First-principles data

copper(II) tetracyanoborate, isolated sheet / HSE06 / cell parameter a: 7.192 angstrom / cell parameter along the b axis: 13.31 angstrom / out-of-plane distance between the outermost atoms: 9.864 angstrom
Pt<sub>4</sub>Au<sub>5</sub> in I4/mmm / r²SCAN / cell parameter a: 8.626 angstrom / c: 3.985 angstrom
Ba<sub>5</sub>V<sub>5</sub>O<sub>14</sub> in P-3m1, substitutional bromine on the oxygen site (Br<sub>O</sub>) (2-fold site), 1/14 substitution / r²SCAN / cell parameter a: 5.815 angstrom / c: 12.62 angstrom / mean distance between the dopant and the closest atom: 2.387 angstrom / volume change per atom: 6.391 %
Ba2In3Ga4Sn in P-4m2 / r²SCAN / cell parameter a: 4.872 angstrom / c: 11.19 angstrom
monoclinic Cu<sub>2</sub>SiS<sub>3</sub> in Cc / HSE06 / cell parameter a: 6.350 angstrom / cell parameter along the b axis: 11.23 angstrom / c: 6.300 angstrom / β (conventional cell): 107.8 deg; vs observed: a = 5.29, c = 10.156 Å (low-temperature form, 298 K, on the paper's own axes)
CoGaB<sub>2</sub>O<sub>6</sub> in R-3 / r²SCAN / cell parameter a: 4.512 angstrom / c: 13.95 angstrom
InGa<sub>3</sub>AlN<sub>5</sub> in R3m / r²SCAN / cell parameter a: 3.225 angstrom / c: 39.90 angstrom
tetragonal yttrium disilicide / r²SCAN / cell parameter a: 3.987 angstrom / c: 14.42 angstrom; vs observed: a = 4.04, c = 13.42 Å (alpha-ThSi2 type)
β-CoGa, substitutional sodium on the gallium site (Na<sub>Ga</sub>), 1/16 substitution / r²SCAN / cell parameter a: 2.853 angstrom / average bond length at the dopant site (8 nearest neighbors): 2.558 angstrom / volume change per atom: 1.013 %
Hf<sub>3</sub>ZrBi<sub>2</sub>As<sub>2</sub> in P3m1, substitutional lead on the arsenic site (Pb<sub>As</sub>) (next to 6 Hf), 1/8 substitution / r²SCAN / cell parameter a: 3.979 angstrom / c: 13.43 angstrom / average bond length at the dopant site (6 nearest neighbors): 2.866 angstrom / volume change per atom: 1.926 %
Zr3Pt2PdZn3 in P31m, Al substituting for Zn, 1 in 9 / r²SCAN / cell parameter a: 7.164 angstrom / c: 3.514 angstrom / average bond length at the dopant site (4 nearest neighbors): 2.596 angstrom / volume change per atom: 0.215 %
Ta<sub>2</sub>W<sub>2</sub>Mo<sub>3</sub>P<sub>7</sub> in P3m1 / PBEsol / cell parameter a: 3.228 angstrom / c: 22.54 angstrom
Hf<sub>2</sub>MoPt in Fm-3m / r²SCAN / cell parameter a: 6.568 angstrom
Pd<sub>2</sub>AgTe<sub>4</sub> in Fd-3m, substitutional bismuth on the silver site (Bi<sub>Ag</sub>), 1/8 substitution / r²SCAN / cell parameter a: 11.53 angstrom / average bond length at the dopant site (4 nearest neighbors): 2.957 angstrom / volume change per atom: 1.635 %
In7GaSe8 in P3m1 / r²SCAN+D3(BJ) / cell parameter a: 3.988 angstrom / c: 33.58 angstrom
La<sub>2</sub>AuZnSi<sub>2</sub> in P-6m2 / r²SCAN / cell parameter a: 4.278 angstrom / c: 8.772 angstrom